Simulation summary

When the (100) face of InP (indium phosphide) [#216] (20.7 Å slab, with a stepped cut in a cell of 5.91 × 5.91 Å, for the outermost In atom) is calculated with DFT (r2SCAN) (remark: the clean faces are a reconstruction, which may need heat to form; may depend on the slab's thickness), the Bader charge is 0.71 e and the shortest In-P distance is 2.385 Å.